Na3NbSe4 (I-43m, #217) / HSE06@PBE / calculated band gap 2.27 eV
K2LiVS4 (Fddd, #70) / PBEsol / calculated direct gap Eg,dir 1.472 eV
ReSeTe (P-6m2, #187) / rev-vdW-DF2 / average DOS within approximately ±0.2 eV of the Fermi level 0.973 states/eV per atom
PbSrTi2O6 (P4/mmm, #123), strained +1.5% in shear between [110] and [001] / PBE (remark: doubtful) / nearest-neighbor distance averaged over all atoms 2.129 Å / largest Pb–ligand distance in the first coordination shell 2.847 Å
ScCu2InO4 (C2/m, #12), biaxial ε∥ = -1.5%, (010) plane / LDA+U / electron band mass 0.48 m0
Au3Cu (Pm-3m, #221), uniaxial strain ε = -1% along [001] / EAM (force field) (remark: without LO-TO splitting) / ω_max(Γ) 157 cm⁻¹
CrFeBr6, 2D sheet, +1.6% in-plane biaxial strain / HSE06 (remark: not the ground state) / electron affinity (EA) 5.17 eV
InGa2P3 (I-4m2, #119), uniaxial strain ε = -3.6% along [100] / GW (G₀W₀@PBE) (remark: doubtful: the k-points may have missed a band edge, or a crossing of bands) / calculated band gap 1.78 eV
AgLiS (Cmcm, #63), biaxial ε∥ = +2%, (010) plane / LDA / mean atomic volume 17.5 Å3/atom
Sr2NiGaO5 (Ima2, #46) / PBE+U / enthalpy of formation -2.36 eV per atom
MnCoNi (P3m1, #156) / MACE-MPA-0 (machine-learned potential) / elastic stiffness constant C11 276.0 GPa / elastic stiffness constant C12 105.1 GPa / elastic stiffness constant C13 42.59 GPa / elastic stiffness constant C33 280.9 GPa / elastic stiffness constant C44 47.20 GPa
Hf2Nb2Si3Ge (Pm, #6) / PBE / average DOS within approximately ±0.2 eV of the Fermi level 0.501 states/eV per atom